## methylated amorphous SiO2 (a model of SiOCH), with 2.8 Si-CH3 and 1.4 OH per nm², reaction O-H* + B2H6 → O-BH2* + BH3* + H2 (with further changes of bonds), 1.45 nm² cell, gas at 10 Pa
transition-state theory on ωB97M-V//r2SCAN+rVV10 results
remark: r2SCAN+rVV10 missed its lab check on sticking probabilities; one patch of a glass that a learned potential made; other bonds change too; the slab may have a lower form
log₁₀ of the net reaction rate per surface site (s⁻¹) at 150 °C, side reactions ignored: -7.8
log₁₀ of the net reaction rate per surface site (s⁻¹) at 250 °C, side reactions ignored: -6.1
log₁₀ of the net reaction rate per surface site (s⁻¹) at 350 °C, side reactions ignored: -4.9
log₁₀ of the net reaction rate per surface site (s⁻¹) at 450 °C, side reactions ignored: -4.0